DFT results

Compound & Theory & d_min(adatom–Ta) at the lowest-energy adsorption site [Å] & Adatom z coordinate at its ground-state site, with the clean surface's topmost atom at z = 0 [Å] & Bader charge at the lowest-energy site [e] & Magnitude of the Hirshfeld atomic spin population N↑ − N↓ of the adatom at the minimum-energy site [μ_B] \\
\hline
isolated N adatom on Ta(100) & r2SCAN+rVV10 & 2.18 & 0.55 & -1.72 & 0.00 \\
single adsorbed indium atom on bare (0001)-oriented theta-TaN terminated by its tantalum plane & rev-vdW-DF2 & 3.01 & 2.47 & 0.08 & 0.00 \\